Computed values

bare (111)-oriented gold surface, ordered monolayer of the carboxylic acid C11H5F17O2 (R-COOH → RCOO* + ½ H2, R = 1H,1H,2H,2H-perfluorodecyl), 2.29 molecules per nm², 1 per cell
functional: rev-vdW-DF2
remark: without the herringbone reconstruction
count of tail torsion angles in the gauche state: 0 per cell
average number of bonds to the surface: 2 per molecule
mean O_ads–Au_surf bond length: 2.24 Å

GaAs (gallium arsenide), Te–vacancy defect pair (TeAs–VGa), charge -2, atom: Ga with 3 As at 2.44 to 2.45 Å and 1 Te at 2.63 Å, 2.6 Å from the defect
functional: r²SCAN
ground-state q_Bader(Ga): 0.63 e
defect-induced change in the Bader charge on gallium: -0.04 e

ZrO2 (zirconia) (P42/nmc), tetragonal structure, in tension along [100], other stresses relaxed
functional: r²SCAN
remark: past the first instability in r2SCAN
Zr-O bond length (most elongated bond of this type) under a tensile strain of 17.5%: 2.922 Å
Zr-O bond length (most elongated bond of this type) under a tensile strain of 20%: 3.040 Å
Zr-O bond length (most elongated bond of this type) under a tensile strain of 22.5%: 3.143 Å
Zr-O bond length (most elongated bond of this type) under a tensile strain of 25%: 3.223 Å
Zr-O bond length (most elongated bond of this type) under a tensile strain of 27.5%: 3.279 Å
Zr-O bond length (most elongated bond of this type) under a tensile strain of 30%: 3.339 Å

dimer-reconstructed Si0.5Ge0.5(100) bearing OH on Si and H on Ge in all dimers, in an alternating left-right pattern along the row, Al atom (in C2H6Al; bonded to 2 C, and to O of the surface) of the adsorbed product of the step O-H* + AlMe3 → O-AlMe2* + CH4, coverage 0.82 per nm²
functional: r²SCAN on r²SCAN+rVV10 geometries
remark: one random arrangement of the alloy; the product may have lower forms
ground-state partial charge on Al from Bader analysis: 2.30 e
Bader charge on Al in the core-hole state, including the charge of the hole: 2.39 e
extra electrons in the adsorbate's Bader volumes with the core hole relative to the ground state (overestimate of charge transfer): 0.33

HfO2(-111) (monoclinic, clean surface), C atom (bonded to 3 H and Al; C-Al 1.99 Å) of intact adsorbed AlMe3, coverage 0.76 per nm²
functional: PBEsol ΔSCF on r²SCAN+rVV10 geometries
remark: not checked against measurements
shift in C 1s binding energy from that of C bonded to 3 H and Al in gaseous trimethylaluminum (TMA): -1.21 eV

AlN (aluminum nitride), Ge–O defect pair (GeAl–ON), charge -1, spin 1/2, about C1 symmetry, nucleus: Ge with 2 N at 1.98 to 2.02 Å, part of the defect and with the most spin
functional: HSE
remark: this charge is never the stable one; the isotropic part lacks core polarization
⁷³Ge isotropic HF parameter a: 8.53 MHz
⁷³Ge anisotropic hf coupling A_aniso (A∥ = A_iso + 2A_aniso): -19.6 MHz

Mn-doped β-Ga2O3 (C2/m, 8.33% of Ga sites substituted, 3.2×10²¹ cm⁻³), periodic array of neutral dopants, site beside 6 O, at the undoped r2SCAN lattice, site symmetry m, no spin-orbit coupling
functional: LAK on r²SCAN geometries
remark: not checked against measurements; another form is close in energy, and other methods may prefer it
Ē(Mn d, majority spin, VB) − E_VBM: -0.31 eV
bottom of the majority-spin Mn d level in the valence band (above the valence band edge): -0.53 eV
top of the majority-spin Mn d level in the valence band above the valence band edge: 0.09 eV
electron occupancy of the resonant majority-spin Mn d level in the valence band: 100 %
share on Mn of the majority-spin Mn d level in the valence band: 34 %

SiBrI3* → SiBrI2* + I* step on ZrSi2(021) with Si termination and axes c < a < b
functional: rev-vdW-DF2
remark: this method missed its lab check; no saddle, as the path falls straight to the products; the top lies below the separated reactants or products
E_a,app along the proposed path (gas-phase reactant as reference): -0.98 eV

the reaction SiF4* → SiF3* + F* on Si-terminated Mo3Si(110) precovered with 14.8 Si per nm², 1.35 nm² cell
functional: harmonic transition-state theory on optB88-vdW//rev-vdW-DF2
remark: the same calculation in rev-vdW-DF2 missed its lab check on clean surfaces' barriers; the layer has a lower arrangement that the search missed
decadic logarithm of the forward rate coefficient in s⁻¹ at 200 °C: 0.9
decadic logarithm of the forward rate coefficient in s⁻¹ at 300 °C: 2.7
decadic logarithm of the forward rate coefficient in s⁻¹ at 400 °C: 4.0
log10 of the reaction probability per incident gas molecule at 300 °C: -9.4

amorphous InZnO_x (In/Zn = 1/1), Zn atom (neighbours O at 1.92, 1.96 and 1.97 Å; H at 1.64 Å; nearest metal Zn at 2.71 Å; 1.64 Å from the defect) at interstitial H (charge -1; as H on metal; nearest metals Zn at 1.6 Å, In at 1.9 Å, Zn at 2.2 Å, In at 3.2 Å and In at 3.2 Å)
functional: LAK on r²SCAN geometries
remark: such values missed their lab check; a learned potential made the glass; usually not the lowest form at this charge
⁶⁷Zn NMR quadrupolar coupling parameter C_Q: -10.1 MHz
asymmetry parameter η of the electric field gradient tensor: 0.71

interstitially incorporated O close to where the SiO2 film meets the 4H-SiC(11-20) substrate, 1.0 Å into the amorphous SiO2 from interface 2, bonded to 2 Si at charge +2, bonded to 2 Si at charge -2
functional: HSE
remark: one site in one model; one charge is only metastable; its rebonding leaves an atom further out short of a bond; this method missed its lab check
thermodynamic charge-state transition energy (0/-1) measured from the valence band top of 4H-SiC: 3.18 eV
E_CBM − ε(0/-1) in 4H-SiC: -0.05 eV
(0/-1) charge transition level above the a-SiO2 VBM: 5.31 eV
trap level (0/-1) below E_C of a-SiO2: 2.16 eV

Co (cobalt) (Fm-3m), Cu solute atom at the (111) surface, unreconstructed, with the B step (close-packed, with a triangular microfacet), on the vicinal (332) surface with terraces 11.3 Å wide, one Cu per 7.3 Å of step, with Cu in place of a step-edge Co atom
functional: GGA-PBEsol
remark: converged only to about 0.04 eV
work-function shift Δφ with respect to the clean surface: 0.01 eV